{"formula": "(11-20) 4H-SiC with a nitrided SiO2 dielectric", "case": "Si atom (bonded to 4 C at 1.88 to 1.90 Å; 4.2 Å from the defect's centre; 6.8 Å into the 4H-SiC from the other interface) at interstitial H (charge +1; 7.3 Å into the 4H-SiC from the interface) in a stack", "xc": "PBEsol ΔSCF on HSE06 geometries", "remark": "atoms' shifts narrowly missed their lab check; one small model of the interface; the frozen core made Si's shifts 12% too large in test molecules", "change in the same atom's Si 2p binding energy on introducing the defect [eV]": 0.34, "initial-state Si 2p binding energy shift relative to the same atom in the defect-free structure [eV]": 0.35, "final-state contribution to the Si 2p core-level shift relative to the same atom without the defect [eV]": -0.01}